Within B2GP-PLYP-D3(BJ)//ωB97X-D3(BJ), the gas-phase dissociative electron attachment e⁻ + CuCp → Cu⁻ + Cp (remark: not checked against measurements) is found to have a thermochemical threshold energy at 0 K of 1.30 eV.

Within r2SCAN+rVV10, the reaction Si-N + NH3 → Si-NH2 + H-N of one molecule with one Si-N bond in hydrogenated amorphous silicon nitride (SiN:H) with 20% H (modelled as Si44N62H26) (at one 1.71 Å bond picked as typical, with the attacked Si bonded to 4 N, and the leaving N to 3 Si at angles of 111° and 131° to the bond, in the product) (remark: the glass is a bond-switching model; other bonds change too; the attacked bond doesn't fully break) is found to have a distance from the attacked Si to the leaving N of 1.90 Å, a distance from the attacked Si to the molecule's N of 1.91 Å, a distance from the molecule's N to the transferred H of 2.26 Å and a distance from the leaving N to the transferred H of 1.05 Å.

Within PBE0-D3(BJ)/SMD//B3LYP-D4, the aqueous oxidation of the Ge-Ge bond of GeH2(GeH3)-GeH3 (a cluster model of germanium) by H2O2 with HF (+3 explicit H2O, [preassociated etchant] = 1 M, one-step oxidation) (remark: this method missed its lab check) is found to have a Gibbs energy of the reactant complex relative to the separated reactants (25 °C) of 18.9 kJ/mol, a Gibbs energy of the transition state relative to the separated reactants (2 Ge-O bonds form, Ge-Ge breaks, O-O breaks and H transfer, 25 °C) of 146.3 kJ/mol and a Gibbs energy of the product complex relative to the separated reactants (25 °C) of -323.0 kJ/mol.

A substitutional Pd atom paired with H at an interstitial site in diamond cubic Si [Fd-3m] (charge +1, Cs symmetry, local vibrational mode: the 2nd highest of 2, mainly a stretch of Si-H) was studied in r²SCAN (remark: less sure, as it changed much in a smaller cell; the neighbours' giving way would lower it by roughly 2%), where its anharmonic fundamental wavenumber (along this mode alone) equals 1220 cm-1, its anharmonic first-overtone wavenumber equals 2329 cm-1, its anharmonic fundamental wavenumber (with D in place of H) equals 905 cm-1, its anharmonic H/D wavenumber ratio equals 1.348 and its anharmonic change of the wavenumber (from the harmonic one) equals -9.7 %.

Within harmonic transition-state theory on rev-vdW-DF2, the reaction Rh(acac)(cod)* → Rh(cyclo[CH2CH2CHCHCH2CHCHCH])(acac)* + H* on Rh(111) precovered with 5.1 H per nm² (1.57 nm² cell, acac: acetylacetonate, cod: 1,5-cyclooctadiene) (remark: this method missed its lab check on clean surfaces' barriers; any barrier to entering the layer is left out; may be too fast, as any rise to the separated fragments isn't counted) is found to have a log10 of the reaction probability per collision from the gas (300 °C, if the layer doesn't block it) of 0.0.

Within r²SCAN, charge-compensated Fe-doped HfO2, space group Pbcn (No. 60), 12.5% cation-site doping, 3.12% of O sites vacant (zero external stress, random alloy modelled by one Hf28Fe4O62 SQS) (remark: not checked against measurements) is found to have an energy relative to the polar Pca21 phase of 17.0 meV per formula unit.

An O atom (bonded to 4 In at 2.11 to 2.56 Å) in amorphous InGaZnO4 of low density (5.53 g/cm³) (defect-free, quenched sample 5) was studied in HSE06 on r2SCAN geometries (remark: such values missed their lab check; a learned potential made the glass), where its quadrupole coupling C_Q of ¹⁷O equals 2.35 MHz.

Within scalar-relativistic r2SCAN, an isolated neutral Cu–Xe atom pair (putative electronic ground state) is found to have a highest occupied orbital energy (1.3 Å apart) of -3.25 eV, a highest occupied orbital energy (1.4 Å apart) of -3.37 eV, a highest occupied orbital energy (1.5 Å apart) of -3.45 eV, a highest occupied orbital energy (1.6 Å apart) of -3.51 eV, a highest occupied orbital energy (1.8 Å apart) of -3.62 eV and a highest occupied orbital energy (2 Å apart) of -3.74 eV.

Within B2GP-PLYP-D3(BJ)//ωB97X-D3(BJ), gaseous AsO2F (name: fluorodioxoarsenic) (remark: not checked against measurements) is found to have a vertical ionization energy of 12.90 eV, an adiabatic ionization energy of 12.32 eV, a vertical electron affinity of 1.32 eV, an adiabatic electron affinity of 2.88 eV and an anion vertical detachment energy of 4.48 eV.

an isolated pair of neutral F and Kr atoms (lowest electronic state found, relative to the separate atoms) was studied in scalar-relativistic LDA (remark: not checked against measurements), where its interaction energy (0.45 Å apart) equals 906.7 eV, its interaction energy (0.5 Å apart) equals 673.6 eV, its interaction energy (0.6 Å apart) equals 392.5 eV, its interaction energy (0.7 Å apart) equals 232.0 eV, its interaction energy (0.8 Å apart) equals 135.5 eV and its interaction energy (0.9 Å apart) equals 79.30 eV.

the gas-phase dissociative ionization e⁻ + Ir(C5Me5)(cod) → Ir(C5Me5)⁺ + cod + 2 e⁻ (cod: 1,5-cyclooctadiene) was studied in r2SCAN-D4//ωB97X-D3(BJ) (remark: not checked against measurements), where its thermochemical threshold energy at 0 K equals 10.84 eV.

The reaction Ru(dmbd)(CO)3 → Ru(dmbd)(CO)2* + CO* (Ru(dmbd)(CO)3 = tricarbonyl(2,3-dimethylbutadiene)ruthenium) at a full inhibitor layer of 3-hexyne (bound by hexyne → C6H9* + ½ H2; 2.8 per nm²) on pristine TiN(100) (surface cell area 1.78 nm²) was studied in r2SCAN+rVV10 (remark: not checked against measurements; its electronic state is in doubt), where its reaction energy (from the separated reactants to the adsorbed products) equals 0.60 eV.

the CF2 + CHF dissociation channel of the isolated C2HF3 molecule (parent molecule: trifluoroethylene) was studied in ωB97M-V//ωB97X-D3(BJ) (remark: not checked against measurements), where its bond dissociation energy at 0 K equals 4.52 eV.

the dissociation of gaseous Re(NH2) into Re and NH2 was studied in B2GP-PLYP-D3(BJ)//ωB97X-D3(BJ) (remark: not checked against measurements), where its bond dissociation energy at 0 K equals 2.66 eV.

the S monovacancy in free-standing puckered SnS monolayer was studied in HSE (remark: an unsure charge correction; such values missed their lab check), where its transition level above valence band (+2/+1) equals 0.73 eV, its transition level below conduction band (+2/+1) equals 1.50 eV, its transition level relative to the vacuum level (+2/+1) equals -4.48 eV, its transition level above valence band (-1/-2) equals 2.03 eV, its transition level below conduction band (-1/-2) equals 0.21 eV and its transition level relative to the vacuum level (-1/-2) equals -3.19 eV.

a free-standing (111) slab of polar orthorhombic (Pca21) HfO2 with 5 cation layers (top and bottom surfaces each with 2 adsorbed H2O per 45 Å² cell, polar direction c) was studied in LDA on r2SCAN+rVV10 geometries (remark: not checked against measurements; sensitive to the arrangement of H), where its vacuum level at the polarization's positive face minus that at its negative face equals -1.46 eV.

B at an interstitial site in 2H-MoSe2 was studied in HSE (remark: a lower state may be missing; this method missed its lab check on levels), where its emission width at 300 K (electron capture at charge 0) equals 0.33 eV.

the step in which adsorbed AlH(CH3)2Cl and adsorbed RuCl3 react to give adsorbed Ru(CH3)Cl3 and adsorbed AlH(CH3)Cl on Al-terminated RuAl(100) was studied in harmonic transition-state theory on rev-vdW-DF2 (remark: this method missed its lab check on barriers; a bond is so stretched that an adsorbate may be little more than its pieces; the barrier may be too low, as DFT didn't follow the whole path; a lower minimum lies just before the saddle), where its log10 of the forward rate constant in s⁻¹ (200 °C, per site at unit coverages) equals 7.1, its log10 of the forward rate constant in s⁻¹ (300 °C, per site at unit coverages) equals 8.0 and its log10 of the forward rate constant in s⁻¹ (400 °C, per site at unit coverages) equals 8.6.

Within RPBE, interstitial C in Fe [Im-3m] (ferromagnetic, most stable site, C next to 6 Fe, C taken from CH4 with release of H2) (remark: this method missed its lab check on heats of solution) is found to have a solution energy (without zero-point energy) of 1.95 eV and a solution energy (with zero-point energy) of 1.42 eV.

Within r²SCAN, vacancy-trapped nitrogen in cubic Cu [Fm-3m] (vacancies in thermal equilibrium, NH3 and H2 partial pressures of 1 bar each, neglecting compound formation) (remark: not checked against measurements) is found to have a log10 of the solubility in N atoms per host atom (100 °C) of -44.0, a log10 of the solubility in N atoms per host atom (400 °C) of -23.4 and a log10 of the solubility in N atoms per host atom (800 °C) of -13.7.

a Pbcn ZrO2 (011) slab in vacuum (8 cation layers) (hkl relative to a 5.0 Å × 5.6 Å × 5.2 Å cell, unpassivated) was studied in LDA on r2SCAN+rVV10 geometries (remark: not checked against measurements; the Pbcn crystal isn't quite a minimum; the film left that phase as it relaxed, and what it became depends on the search), where its excess energy per surface area (mean of both faces, relative to the crystal) equals 1.502 J/m², its energy relative to the bulk monoclinic (P21/c) phase equals 648.5 meV per cation and its magnitude of the difference between its faces' vacuum levels equals 0.01 eV.

polar Pca2₁ Hf0.5Zr0.5O2 containing Gd on 6.25% of cation sites together with compensating O-site vacancies on 1.56% of O sites ((001) film, ε_xx = ε_yy = +3%, single SQS cell (Hf15Zr15Gd2O63)) was studied in r2SCAN+rVV10, where its volume per cation site equals 35.42 Å³, its mean polar displacement of the anions from their fluorite sites equals 0.231 Å and its mean in-plane stress (positive if tensile) equals 10.7 GPa.

an O vacancy near the interface of amorphous Al2O3 on bixbyite In2O3(001) (0.1 Å into the amorphous Al2O3 from interface 1, total charge +1, reaction: H in the O vacancy → the vacancy + H on a nearby anion) was studied in r²SCAN (remark: one path at one site in one model; not checked against measurements), where its forward barrier equals 0.96 eV, its reverse barrier equals 1.15 eV and its reaction energy (final less initial state) equals -0.19 eV.

Within r2SCAN+rVV10 on rev-vdW-DF2 geometries, an ordered monolayer of the phosphonic acid C18H39O3P (R-PO(OH)2 → RPO3H* + ½ H2, R = octadecyl) on adsorbate-free Au(111) surface (coverage 3.43 molecules nm⁻², 1 per surface cell) (remark: this kind of calculation missed its lab check; such changes were mostly too negative; without the herringbone reconstruction) is found to have a change in work function on coating of -0.69 eV.